Calculated properties

At the PBEsol ΔSCF on HSE06 geometries level, an O atom (bonded to 1 Si at 1.58 Å and 1 Ga at 1.85 Å with an angle of 115°; 2.6 Å from the defect's centre; 1.4 Å into the amorphous SiO2 from the interface at the N face (000-1) of GaN) at an O vacancy (charge 0; 1.7 Å into the amorphous SiO2 from the interface at the N face (000-1) of GaN) in a stack of GaN with SiO2 films on its polar faces (remark: atoms' shifts narrowly missed their lab check; one small model of the interface) shows an O 1s core-level shift (CLS) referenced to the same atom in the defect-free cell of -0.22 eV, an initial-state contribution to the O 1s core-level shift relative to the same atom without the defect of -0.11 eV and a screening part of the defect-induced O 1s core-level shift (same atom, with vs. without the defect) of -0.11 eV.
At the r²SCAN ΔSCF level, an O atom (neighbours In at 2.06 Å (which has 4 O), In at 2.21 Å (6 O), In at 2.24 Å (5 O), In at 2.25 Å (6 O); 2.52 Å from the defect) at an O vacancy (charge +2; the missing O was bonded to 3 In and 1 Zn; nearest metals Zn at 2.2 Å, In at 2.4 Å, In at 2.5 Å, In at 2.6 Å and In at 3.0 Å) in amorphous indium gallium zinc oxide with an atomic ratio of In:Ga:Zn = 5:1:3 (remark: not checked against measurements; a learned potential made the glass; without the cell's charged background, about 0.2 eV higher per unit of positive charge) shows a ΔEB(O 1s) with respect to the pristine-film O average of 0.25 eV.
At the HSE06 ΔSCF level, an O atom (bonded to 3 Hf at 2.05 to 2.14 Å; 5.1 Å from the defect's centre; 5.8 Å into the amorphous HfO2 from the other interface) at an O vacancy (charge 0; 5.1 Å into the amorphous HfO2 from the interface) in a stack of amorphous HfO2 on an amorphous Al2O3 substrate (remark: atoms' shifts narrowly missed their lab check; one small model of the interface) shows an O 1s core-level shift (CLS) referenced to the same atom in the defect-free cell of -0.04 eV.
At the LAK ΔSCF on r²SCAN geometries level, an O atom (neighbours Ga at 1.85 Å (which has 4 O), Zn at 2.01 Å (2 O), In at 2.11 Å (5 O); 3.26 Å from the defect) at an O vacancy with one H 2.2 Å away (charge -1; as H on metal; the missing O was bonded to 1 Ga and 2 Zn; the metals nearest to the vacant site are Zn at 1.6 Å, Ga at 1.7 Å, Zn at 1.7 Å, Zn at 2.7 Å and Zn at 3.3 Å) in non-crystalline InGaZnO4 (remark: not checked against measurements; a learned potential made the glass; it may ionize in a larger cell; metals trap two of the electrons, and in HSE06 such forms are almost never as stable as charge +1; without the cell's charged background, about 0.2 eV higher per unit of positive charge) shows a ΔEB(O 1s) with respect to the pristine-film O average of -0.10 eV.
At the HSE06 ΔSCF on r²SCAN+rVV10 geometries level, an O atom (bonded to C and Ti, and to Al of the surface; O-C 1.44 Å, O-Ti 1.99 Å, O-surface Al 1.89 Å) of intact adsorbed Ti(OiPr)4 on amorphous Al2O3 with 7.2 OH per nm² (coverage 0.45 per nm²) (remark: not checked against measurements; one small patch, and a learned potential made the glass; the surface is metastable, as it has a lower form; a bond of the surface opens) shows an oxygen 1s core-level binding-energy shift relative to O bonded to C and Ti in gaseous Ti(OiPr)4 of 0.50 eV.
At the HSE06 ΔSCF level, an O atom (bonded to 1 Ga at 1.82 Å, 1 Zn at 1.98 Å and 1 In at 2.05 Å; 2.1 Å from the defect's centre; 1.8 Å into the amorphous InGaZnO4 from the interface) at a Ga vacancy with added H (charge -2; 1.1 Å into the amorphous InGaZnO4 from the interface) in a stack of amorphous InGaZnO4 capped with amorphous SiO2 (model no. 2) (remark: atoms' shifts narrowly missed their lab check; one small model of the interface; includes a wider rearrangement of the stack; atoms move off their sites) shows an O 1s core-level shift (CLS) referenced to the same atom in the defect-free cell of -1.63 eV.
At the r²SCAN ΔSCF on r²SCAN+rVV10 geometries level, an O atom (bonded to H and C) of intact adsorbed CF3COOH on bare (100)-oriented germanium surface with asymmetric dimers in a primitive (2×2) pattern (0.78 nm⁻² coverage) (remark: not checked against measurements) shows a BE(O 1s) − BE(O 1s of O bonded to H and C in gaseous CF3COOH) of -3.92 eV, an O 1s initial-state CLS relative to the O bonded to H and C in the free CF3COOH molecule of -1.63 eV and a screening part of the O 1s BE shift vs. the O with H and C neighbors in gaseous CF3COOH of -2.29 eV.
At the LAK ΔSCF on r²SCAN geometries level, an O atom (neighbours Ga at 1.83 Å (which has 4 O), Ga at 1.90 Å (4 O), Ga at 1.93 Å (5 O)) in a-Ga-Zn-O (cation ratio Ga:Zn = 1:1) (defect-free, melt-quenched sample 7) (remark: not checked against measurements; a learned potential made the glass) shows a ΔEB(O 1s) with respect to the pristine-film O average of 0.51 eV.
At the HSE06 ΔSCF level, an O atom (bonded to 3 Al at 1.78 to 1.90 Å; 2.3 Å from the defect's centre; 3.3 Å into the amorphous Al2O3 from the interface at the N face (000-1) of Al0.25Ga0.75N) at an O vacancy (charge 0; 1.7 Å into the amorphous Al2O3 from the interface at the N face (000-1) of Al0.25Ga0.75N) in a stack of Al0.25Ga0.75N(0001)–Al2O3 interface structure (remark: atoms' shifts narrowly missed their lab check; one small model of the interface; the glass has partly ordered; atoms move off their sites; a bond of the stack has broken) shows an oxygen 1s binding energy minus its average over the interior of the amorphous Al2O3 lacking the defect of 0.37 eV.
At the LAK ΔSCF on r²SCAN geometries level, an O atom (neighbours Ga at 1.81 Å (which has 4 O), Zn at 1.94 Å (4 O), Zn at 2.02 Å (4 O), Zn at 2.21 Å (4 O)) in amorphous Ga-Zn oxide (Ga:Zn = 1:2) (defect-free, quenched sample 4) (remark: not checked against measurements; a learned potential made the glass) shows a ΔEB(O 1s) with respect to the pristine-film O average of 0.11 eV.
At the HSE06 ΔSCF on r²SCAN geometries level, Zr on Hf's site next to interstitial Cu in monoclinic HfO2 (space group P21/c) (charge +1, atom: O with 1 Cu at 1.97 Å, 2 Hf at 2.14 to 2.16 Å and 1 Zr at 2.15 Å, 2.0 Å from the defect) (remark: such values missed their lab check) shows an O 1s XPS chemical shift vs. the equivalent site in the defect-free crystal of 0.59 eV and an O 1s core-level shift with respect to the site-averaged pristine bulk value of 0.33 eV.
According to r²SCAN ΔSCF on r²SCAN+rVV10 geometries, an O atom (bonded to C; O-C 1.17 Å; one of 3 alike) of intact adsorbed Mo(CO)6 on uncovered (111) face of platinum (0.94 nm⁻² coverage) (remark: not checked against measurements; at best metastable, as a reacted form is lower) has an O 1s XPS chemical shift (work function of the adsorbate-free surface added) from O bound to C in gas-phase molybdenum hexacarbonyl of -2.69 eV, an initial-state part of the O 1s shift (relative to O bonded to C in gaseous hexacarbonylmolybdenum, after adding the adsorbate-free surface's work function) of -0.18 eV and a final-state (screening) part of the O 1s shift (relative to O bonded to C in gaseous hexacarbonylmolybdenum, after adding the adsorbate-free surface's work function) of -2.51 eV.
According to HSE06 ΔSCF on r²SCAN geometries, a hydroxyl's O at an O vacancy holding two H (charge +2) in amorphous In-Ga oxide (In:Ga = 3:1) (remark: a learned potential made the glass; without the cell's charged background, about 0.2 eV higher per unit of positive charge; some sites include a lasting rearrangement of the glass) has an O 1s XPS binding-energy shift from the element's mean in the defect-free film (8-site average) of 1.70 eV, an O 1s core-level shift (CLS) from the mean O 1s BE of the defect-free film, minimum across 8 sites of 1.14 eV, a highest O 1s core-level shift among 8 sites, relative to the mean O 1s binding energy of the defect-free film of 2.42 eV, a relative O 1s binding energy (O mean in the defect-free film set to zero), mean across the 4 sites with 2 In + 1 Ga coordination of 1.79 eV and a mean shift in O 1s core-electron binding energy (ΔCEBE) across the 3 sites whose first coordination shell is 3 In, measured from the O average in the defect-free film of 1.57 eV.
According to PBEsol ΔSCF on HSE06 geometries, an O atom (bonded to 1 Si at 1.66 Å and 1 As at 1.80 Å with an angle of 115°; bonded to the added As; 1.0 Å into the amorphous Si3N4 from the interface) at a Si dangling bond (backed by two N and one O) with As in place of the Si (charge 0; 0.4 Å into the amorphous Si3N4 from the interface) in a stack of SiO2 on Si3N4 (remark: atoms' shifts narrowly missed their lab check; one small model of the interface) has an O 1s core-level shift (CLS) referenced to the same atom in the defect-free cell of -0.58 eV, an initial-state contribution to the O 1s core-level shift relative to the same atom without the defect of 0.00 eV and a screening part of the defect-induced O 1s core-level shift (same atom, with vs. without the defect) of -0.58 eV.
According to PBEsol ΔSCF on HSE06 geometries, an O atom (bonded to 2 Si at 1.62 to 1.64 Å with an angle of 140°; 2.6 Å from the defect's centre; 5.1 Å into the amorphous SiO2 from the other interface) at an O vacancy (charge 0; 5.6 Å into the amorphous SiO2 from the interface) in a stack of (111)Si/SiO2 structure (remark: atoms' shifts narrowly missed their lab check; one small model of the interface) has an oxygen 1s binding energy minus its average over the interior of the amorphous SiO2 lacking the defect of -0.56 eV, an initial-state (IS) core-level shift ΔEIS of O 1s, with the mean binding energy inside the defect-free amorphous SiO2 taken as zero of -0.17 eV and an O 1s binding energy shift arising from final-state effects, relative to the average line inside the amorphous SiO2 in the absence of the defect of -0.39 eV.
At the HSE06 ΔSCF on r²SCAN geometries level, an O atom (neighbours Zn at 1.94 Å (which has 4 O), In at 2.14 Å (5 O), In at 2.18 Å (6 O), In at 2.32 Å (4 O); 3.45 Å from the defect) at an O vacancy holding one H (charge -1; as H on metal; the missing O was bonded to 2 In and 2 Zn; nearest metals Zn at 1.5 Å, In at 1.7 Å, Zn at 2.1 Å, In at 2.5 Å and In at 3.5 Å) in amorphous indium gallium zinc oxide with an atomic ratio of In:Ga:Zn = 2:1:3 (remark: not checked against measurements; a learned potential made the glass; it may ionize in a larger cell; metals trap two of the electrons, and in HSE06 such forms are almost never as stable as charge +1; without the cell's charged background, about 0.2 eV higher per unit of positive charge) shows a ΔEB(O 1s) with respect to the pristine-film O average of -0.02 eV.